{"formula": "Rh", "case": "(0001) film, about 13 Å thick, with Ni for the outermost Rh", "xc": "DFT (PBEsol)", "density of states within about 0.2 eV of the Fermi level [states/eV per atom]": 1.841, "spin polarisation near the Fermi level [%]": -17.21, "largest spin moment on one atom [μB]": 0.748}
{"formula": "AgCuOTe(100) slab", "sg": "P4/nmm", "case": "slab thickness = 7.5 Å", "xc": "DFT-LDA", "remark": "doubtful", "density of states within about 0.2 eV of the Fermi level [states/eV per atom]": 0.600}